Zr6O11 (Pmm2, No. 25)
functional: r2SCAN
remark: without LO-TO splitting
highest-frequency Γ mode without LO–TO splitting: 660 cm⁻¹

LiB2N2H11 (P21/c, No. 14)
functional: r2SCAN+rVV10
remark: without LO-TO splitting
highest-frequency Γ mode without LO–TO splitting: 3511 cm⁻¹

Ba2Cu2ZrS5 (C2/m, No. 12)
functional: r2SCAN
remark: without LO-TO splitting
highest-frequency Γ mode without LO–TO splitting: 332 cm⁻¹

YB (Cmcm, No. 63)
functional: r2SCAN+rVV10
remark: without LO-TO splitting
highest-frequency Γ mode without LO–TO splitting: 951 cm⁻¹

Sr4MgSi2N6 (Fddd, No. 70)
functional: r2SCAN
remark: without LO-TO splitting
highest-frequency Γ mode without LO–TO splitting: 907 cm⁻¹

SrMg2N2 (P-3m1)
functional: r2SCAN
remark: without LO-TO splitting
highest-frequency Γ mode without LO–TO splitting: 509 cm⁻¹

La3Ga5ZrO14 (P321)
functional: r2SCAN
remark: without LO-TO splitting
highest-frequency Γ mode without LO–TO splitting: 752 cm⁻¹

Ba2TaWO6 (Fm-3m)
functional: r2SCAN+U
remark: without LO-TO splitting
highest-frequency Γ mode without LO–TO splitting: 789 cm⁻¹

KTl2Zn2F7 (I4/mmm, No. 139)
functional: r2SCAN
remark: without LO-TO splitting
highest-frequency Γ mode without LO–TO splitting: 441 cm⁻¹

Mn3TiSe6 (R3, No. 146)
functional: r2SCAN
remark: without LO-TO splitting
highest-frequency Γ mode without LO–TO splitting: 232 cm⁻¹

Ag2ZrF7 (C2/c)
functional: r2SCAN
remark: without LO-TO splitting
highest-frequency Γ mode without LO–TO splitting: 530 cm⁻¹

Y3AuS6 (P-1)
functional: r2SCAN
remark: without LO-TO splitting
highest-frequency Γ mode without LO–TO splitting: 356 cm⁻¹

yttrium oxyorthogermanate (Y2GeO5) (C2/c, No. 15)
functional: r2SCAN
remark: without LO-TO splitting
highest-frequency Γ mode without LO–TO splitting: 821 cm⁻¹

CaHf2F11 (Ibam, No. 72)
functional: r2SCAN
remark: has imaginary modes; without LO-TO splitting
highest-frequency Γ mode without LO–TO splitting: 623 cm⁻¹

Li5NbO5 (C2/c, No. 15)
functional: r2SCAN
remark: without LO-TO splitting
highest-frequency Γ mode without LO–TO splitting: 811 cm⁻¹

potassium hexafluoroaurate (KAuF6) (R-3m, No. 166)
functional: r2SCAN
remark: has imaginary modes; without LO-TO splitting
highest-frequency Γ mode without LO–TO splitting: 625 cm⁻¹

alpha-Sm2S3 (Pnma)
functional: r2SCAN
remark: without LO-TO splitting
highest-frequency Γ mode without LO–TO splitting: 336 cm⁻¹

TlBe2(BO3)F2 (R32)
functional: r2SCAN
remark: without LO-TO splitting
highest-frequency Γ mode without LO–TO splitting: 1306 cm⁻¹

KH2PO3S (Cm, No. 8)
functional: r2SCAN
remark: without LO-TO splitting
highest-frequency Γ mode without LO–TO splitting: 2729 cm⁻¹

strontium fluoroberyllate (SrBeF4) (P21/c, No. 14)
functional: r2SCAN
remark: without LO-TO splitting
highest-frequency Γ mode without LO–TO splitting: 941 cm⁻¹

BaGdCuTe3 (Cmcm, No. 63)
functional: r2SCAN+rVV10
remark: without LO-TO splitting
highest-frequency Γ mode without LO–TO splitting: 152 cm⁻¹

GdGaO3 (Pnma)
functional: r2SCAN
remark: without LO-TO splitting
highest-frequency Γ mode without LO–TO splitting: 678 cm⁻¹

ScSbTe3 (Pnma)
functional: r2SCAN+rVV10
remark: without LO-TO splitting
highest-frequency Γ mode without LO–TO splitting: 255 cm⁻¹

Sr2AlVO5 (Ima2, No. 46)
functional: r2SCAN+U
remark: without LO-TO splitting
highest-frequency Γ mode without LO–TO splitting: 840 cm⁻¹